Q: What does MS0 give for Cs2Cd2SnTe4 (C2/m)?
A: The energy of formation is -0.69 eV per atom.

Q: What does MACE-MPA-0 (machine-learned potential) give for orthorhombic ruthenium diboride (+0.5% biaxial strain parallel to (100))?
A: The lowest optical phonon at the zone centre (negative if imaginary) is 143.5 cm⁻¹.

Q: What does PBEsol+SOC give for Fe2As2O7 (C2/m)?
A: The net moment is 0.73 μB per atom.

Q: What does HSE06 give for La3YTe4F4 (P2/m)?
A: The mean distance from La to its 6 nearest neighbours is 2.952 Å and the mean distance from Y to its 6 nearest neighbours is 2.455 Å.

Q: What does rVV10 give for Ti3Se3S2Te (P1)?
A: The energy of formation is -1.13 eV per atom.

Task: estimate the PBEsol result for K3La2TbS6 (C2/m).
Answer: net moment 0.50 μB per atom

Task: estimate the PBEsol result for ZrAuCd2 (P4/mmm) (at the lattice parameters of ZrAuIn2).
Answer: lowest optical phonon at the zone centre (negative if imaginary) 46.81 cm⁻¹

Q: What does r²SCAN give for CrHfWN3 (P3m1)?
A: The volume is 10.1 Å³ per atom.

Task: estimate the LDA result for AgGa2AsSe2 (I-4m2).
Answer: energy of formation -0.34 eV per atom

Q: What does PBEsol give for BeZnSe2 (I-42d) (remark: without LO-TO splitting)?
A: The top optical phonon is 523 cm⁻¹.

Task: estimate the PBEsol result for perovskite YRuO3.
Answer: longest distance from Ru to its first shell of neighbours 2.055 Å

Q: What does r²SCAN+rVV10 give for Mo6PtAl (Pm-3)?
A: The density of states within about 0.2 eV of the Fermi level is 0.596 states/eV per atom.